Simulation summary

According to SevenNet-0 (machine-learned potential), a neutral Sr-on-K antisite in K2SrZn2S4 in C2/m (27-atom cell, from the pure elements) has a formation energy of -1.04 eV.

According to HSE06, a neutral Pd vacancy in L11 PdAg in R-3m (32-atom cell, Pd-rich) (remark: doubtful: it includes the strain energy of another functional's geometry) has a formation energy of 1.42 eV.

At the r2SCAN+D3(BJ) level, neutral cadmium on the zinc site (CdZn) in Mg3CdZn2O6 in C222 (24-site supercell, all Δμ = 0 relative to the elemental phases) shows a formation energy of 1.17 eV.

According to PET-OMat-S (machine-learned potential), neutral platinum on the silicon site (PtSi) in YPtSi in Pnma (24-site supercell, all Δμ = 0 relative to the elemental phases) has a formation energy of 0.20 eV.

At the PBEsol level, a neutral barium vacancy defect (VBa) in Ba2ScP2 in C2/c (30-site supercell, all Δμ = 0 relative to the elemental phases) shows a formation energy of 1.47 eV.

According to PBEsol, neutral lead on the tellurium site (PbTe) in Pb2SeTe in Pmmn (32-site supercell, all Δμ = 0 relative to the elemental phases) (remark: doubtful) has a formation energy of 1.89 eV.

According to PBEsol, neutral cobalt on the tantalum site (CoTa) in TaIrCoAl in P4mm (32-site supercell, all Δμ = 0 relative to the elemental phases) has a formation energy of 0.57 eV.

At the SevenNet-0 (machine-learned potential) level, a neutral Sn-on-Se antisite (next to 3 In and 1 Mg) in MgSnIn4Se8 in R3m (28-atom cell, from the pure elements) shows a formation energy of 1.55 eV.

According to WC, neutral phosphorus on the antimony site (PSb) (site 2 of 4) in GaAl2PSb2 in P1 (24-site supercell, all Δμ = 0 relative to the elemental phases) (remark: doubtful: it includes the strain energy of another functional's geometry) has a formation energy of -0.73 eV.

At the HSE06 level, a neutral Hf vacancy (next to 2 C and 1 N) in Hf8C3N2 in C2/m (26-atom cell, from the pure elements) (remark: doubtful: it includes the strain energy of another functional's geometry) shows a formation energy of 3.74 eV.

According to HSE06, a neutral palladium vacancy defect (VPd) in HfPd4In3 in I4/mmm (32-site supercell, all Δμ = 0 relative to the elemental phases) (remark: doubtful: it includes the strain energy of another functional's geometry) has a formation energy of 1.67 eV.

According to r2SCAN, a neutral Ni vacancy in Sr2NiCu in R3m (28-atom cell, from the pure elements) has a formation energy of 0.30 eV.

At the r2SCAN+D3(BJ) level, a neutral tin vacancy defect (VSn) (next to 6 S) in HfSnS2Te2 in P3m1 (36-site supercell, all Δμ = 0 relative to the elemental phases) (remark: doubtful: it includes the strain energy of another functional's geometry) shows a formation energy of 6.53 eV.

At the vdW-DF3-opt2 level, a neutral magnesium vacancy defect (VMg) (6-fold site) in MgZn2-type BaMg2 (36-atom supercell, Ba-rich conditions) shows a formation energy of 0.78 eV.

According to r2SCAN, neutral palladium on the copper site (PdCu) (next to 3 Cu and 9 Pd) in Pd7Cu4In in P-1 (24-site supercell, all Δμ = 0 relative to the elemental phases) has a formation energy of 0.01 eV.

At the r2SCAN level, a neutral titanium vacancy defect (VTi) in TiNbC in R-3m (24-site supercell, all Δμ = 0 relative to the elemental phases) shows a formation energy of 4.32 eV.